Calculated properties

a-InGaZnO4 (cooling rate 3 K/ps), Ga atom (bonded to 5 O; to 4 O without the defect; 3.25 Å from the defect) at an O vacancy holding one H (charge -1; as H on metal; the missing O was bonded to 2 In and 1 Zn; nearest metals Zn at 1.4 Å, Ga at 1.5 Å, In at 2.4 Å, Zn at 2.9 Å and Zn at 3.5 Å) / DFT-r2SCAN (remark: not checked against measurements; a learned potential made the glass; metals trap two of the electrons, and in HSE06 such forms are almost never as stable as charge +1; without the cell's charged background, about 0.2 eV higher per unit of positive charge; with the core hole its sign may differ) / initial-state Ga 1s binding-energy shift (relative to its element's mean in the defect-free film) 0.21 eV / initial-state Ga 1s binding-energy shift (relative to the same atom without the defect) 0.21 eV